Simulation summary

Y2Au2S3O in Pm | DFT (PBEsol) (remark: doubtful: the cell and its end members may not have kept one structure) | mixing energy relative to YAuO2 and YAuS2 in the R-3m structure: 60.28 meV atom⁻¹